When the (0 0 1) facet of Al [P4₁32, No. 213] (d_slab = 5.2 Å) is calculated with mBEEF, the density of states N(E) averaged over approximately E_F ± 0.2 eV is 0.342 states/eV per atom. We ran PBEsol+DMFT on NbK₂Cl₆ [P3̄m1, No. 164] and found that its maximum long-time d-shell magnetic moment in the paramagnetic phase is 0.909 Bohr magnetons and its maximum short-time (τ = 0) d-shell moment is 1.602 Bohr magnetons. When a Ge_O center (site 3 of 5) in monoclinic Y₂O₃ (1 in every 27 substituted) is calculated with PBEsol, the total spin moment per cell is 2 Bohr magnetons and the highest spin moment of any atom is 0.690 Bohr magnetons. When Ta2Au [P4/nmm] is calculated with PBEsol, the density of states N(E) averaged over approximately E_F ± 0.4 eV is 0.702 states/eV per atom. We ran HSE06 on MoW₃S₆Se₂ [P6̄m2, No. 187] and found that its computed largest gap near E_F is 0.618 eV and its computed electronic gap between occupied and empty levels is 0.618 eV. When a sheet of InGaSSe [P3m1] (2 layers) is calculated with rVV10, the computed bandgap is 0.7 eV. When InAgIrMg [F4̄3m, No. 216] is calculated with HSE06 (remark: doubtful: it includes the strain energy of another functional's geometry), the E_form is -0.3 eV/atom. We ran HSE06 on a neutral W vacancy (next to 8 W) in TaW5Mo2 [I4/mmm] (32-atom cell) and found that its density of states N(E) averaged over approximately E_F ± 0.4 eV is 0.404 states/eV per atom. We ran MACE-MPA-0 (machine-learned potential) on BiCd₂Sr₄Sb₃ [Cm, No. 8] and found that its E_form is -0.8 eV/atom. When SnZrHf₂O₈ [P4̄2m, No. 111] is calculated with PBEsol, the shear modulus (VRH average) is 58.06 GPa, the Hill Young's modulus E_H is 160.8 GPa, the formation energy referenced to the P4̄3m phases of Zr₃SnO₈ and Hf₃SnO₈ is -0.169 meV/atom, the ν_H is 0.385, the polycrystalline longitudinal elastic wave velocity v_l is 5.958 km s⁻¹ and the shear sound speed (polycrystalline) is 2.578 km s⁻¹. When a Cl_Te center in CoTe [P4/nmm, No. 129] (1 in every 16 substituted) is calculated with rVV10, the ΔE_sub is 0.2 eV. When a Hf_Nb center (site 2 of 7) in Nb₁₃Ti₃ [Amm2, No. 38] (7.69% Hf-doped) is calculated with r2SCAN, the density of states N(E) averaged over approximately E_F ± 0.4 eV is 1.427 states/eV per atom. When the (1 0 0) facet of WTi₅Ge₂Si₂ [Cmmm, No. 65] (d_slab = 5.3 Å) is calculated with r2SCAN, the surface energy per unit area is 1.9 J/m^2. When the (101̄0) facet of AlInAg₂Sc₄ [R3̄m, No. 166] (d_slab = 7.0 Å) is calculated with r2SCAN, the surface energy per unit area is 1.4 J/m^2. We ran HSE06 on NbZr₃N₃ [Cmcm, No. 63] and found that its computed bandgap is 0.0 eV. We ran r2SCAN on Zr₂Hf₂CN [Cmmm, No. 65] and found that its lattice constant a is 7.580 angstrom, its b is 7.710 angstrom and its unit cell dimension c is 3.330 angstrom.